Simulation summary

Calculations on gaseous SF4Cl (name: chlorotetrafluorosulfur) with r2SCAN-D4//ωB97X-D3(BJ) yield an adiabatic ionization potential of 9.53 eV. Calculations on the gas-phase dissociative electron attachment e⁻ + InMeEt → InMe + C2H5⁻ with CCSD(T)//ωB97X-D3(BJ) (remark: not checked against measurements) yield a thermochemical reaction threshold ΔE(0 K) of 1.07 eV. With ωB97X-D3(BJ), we obtain for the transition state of the gas-phase reaction Hf(CH3O)(MeCp)2(CH3) + Si(NH2)4 → Hf(NHSi(NH2)3)(CH3O)(MeCp)2 + CH4 (singlet path; second reactant: a molecular model of an amino group; surface modeled: silicon nitride) a d(H–C) of the forming bond of 1.44 angstrom and a Mayer bond order between the bond-forming H and C atoms of 0.45. Calculations on a single palladium atom on the (110) face of tungsten with DFT (PBEsol) (remark: the same calculation in r2SCAN+rVV10 missed its lab check on barriers) yield a surface migration energy by the hopping mechanism, easiest direction of 0.511 eV. With r2SCAN on HSE06 geometries, we obtain for a pair made of the In vacancy and Si at the Ga position in monoclinic indium gallium zinc oxide (P2/m, no. 10) (Ga and Zn ordered in rows, charge -1, spin 1/2, on the In site with 6 O at a mean 2.19 Å, about C1 symmetry, nucleus: Si with 4 O at 1.62 to 1.68 Å, part of the defect, 3.82 Å from the atom with the most spin) (remark: the isotropic part lacks core polarization) a ²⁹Si Fermi contact term of 0.19 MHz and an A_dip(²⁹Si) (A∥ = A_iso + 2A_dip) of -0.24 MHz. With LAK on r2SCAN geometries, we obtain for a Ga atom (bonded to 5 O; 2.79 Å from the defect) at an O vacancy (charge 0; the missing O was bonded to 1 In, 1 Ga and 2 Zn; nearest metals Ga at 1.7 Å, In at 1.9 Å, Zn at 2.0 Å, Zn at 2.6 Å and Ga at 2.8 Å) in a-InGaZnO (In:Ga:Zn = 2:1:3) (remark: such values missed their lab check; a learned potential made the glass; it may ionize in a larger cell) a ⁷¹Ga quadrupolar coupling constant C_Q of 15.2 MHz. With r2SCAN ΔSCF on r2SCAN+rVV10 geometries, we obtain for an O atom (in a molecule with no bond to the surface; bonded to S; one of 2 alike) of intact adsorbed MeSO3H on non-crystalline SiO2 carrying 4.1 Si-CH3 terminations per nm² of surface (adsorption density 0.69 nm⁻²) (remark: not checked against measurements; one small patch, and a learned potential made the glass) a core-level shift (CLS) of O 1s with respect to O bound to S in the free methanesulfonic acid molecule of -1.69 eV, an initial-state part of the O 1s shift (relative to O bonded to S in gaseous MeSO3H) of -0.73 eV and a final-state (screening) part of the O 1s shift (relative to O bonded to S in gaseous MeSO3H) of -0.96 eV. With HSE06 hybrid DFT, we obtain for Sn at the Ge position in rutile germanium oxide (P42/mnm, no. 136) (Δμ_i = 0 for all elements, relative to the elemental phases) (remark: not checked against measurements) a midgap formation energy of 0.60 eV, a lowest-formation-energy charge state at midgap of 0.00 e and a formation energy at the VBM for charge state 0 of 0.60 eV.